Computed values

Within r²SCAN ΔSCF on r²SCAN+rVV10 geometries, a surface Ge atom (bonded to 3 Ge, and to Ga of the adsorbate; 0.2 Å below the adsorbate-free surface's top heavy atom) beside intact adsorbed GaEt3 on bare Ge(100) in the p(2×2) buckled-dimer reconstruction (adsorbate coverage of 0.78 per nm²) (remark: its lab check passed, but had no case like this; a 3p hole stands in for the 3d one; at best metastable, as a reacted form is lower) is found to have a core-level Ge 3d5/2 binding energy (from the vacuum level of the adsorbate-free surface, calibrated to one measured line) of 33.44 eV, a core-level Ge 3d5/2 binding-energy shift (relative to the substrate's own line) of -0.36 eV, an initial-state part of the Ge 3d5/2 shift (relative to the substrate's own line) of -0.38 eV and a final-state (screening) part of the Ge 3d5/2 shift (relative to the substrate's own line) of 0.02 eV. Within LDA + Kubo-Greenwood on PBEsol geometries, randomly placed C atoms on Si sites in ZrSi₂ in Cmcm (Si-site fraction 9%, overall site fraction 5.9/100, no phonons, direction-averaged) (remark: over 15% unsure, as the sampled cells differ) is found to have a residual resistivity of 98.4 μΩ cm and a residual resistivity per defect concentration of 17 μΩ cm per % of sites.